First-principles data

TiMoCo3Pt3 (space group P-4m2) / EAM (force field) / bulk modulus 214 GPa
Fe9Ge (space group C2/m) / MACE-MPA-0 (machine-learned potential) / bulk modulus 196 GPa
ZnB2GeN4 (space group I-42m) / N12 / bulk modulus 265 GPa
Eu2Zn7Al (space group P-4m2) / SevenNet-0 (machine-learned potential) / bulk modulus 52 GPa